Computed values

1. Ge10SiC (space group Cm), external pressure of 2 GPa: DFT (r2SCAN) lattice constant a 14.28 Å, lattice constant b 3.824 Å, lattice constant c 9.180 Å, density 5.286 g/cm³, mean distance to the nearest neighbour 2.273 Å, shortest distance from C to its first shell of neighbours 2.049 Å
2. TeS2 (space group P212121): r2SCAN+D3(BJ) lattice constant a 5.356 Å, lattice constant b 6.277 Å, lattice constant c 9.924 Å, density 3.817 g/cm³, mean distance to the nearest neighbour 2.345 Å, shortest distance from Te to another atom 2.281 Å